Calculated properties

PBEsol+U predicts that the point defect Bi_Ti in ilmenite NiTiO3 (25% Bi doping) (remark: not the ground state) has a net spin moment of the cell of 7 μB and a largest spin moment on one atom of 1.789 μB.

DFT (PBEsol) gives orthorhombic intermetallic BaAu3In3 [Pmmn] (remark: doubtful: the differences between the cells may be largely numerical noise or rounding) a shear modulus (Hill average) of 23.89 GPa and a Young's modulus (Hill average) of 64.47 GPa.

DFT (PBEsol) gives the monoclinic ordered Cd0.75Zn0.25S0.75Te0.25 (010) surface [Cm] (thickness t = 6.2 Å) an ionization energy of 5.85 eV.

r2SCAN meta-GGA predicts that the orthorhombic Ga3NP2 (010) surface [Imm2] (thickness t = 5.5 Å) has an electron affinity of 4.89 eV.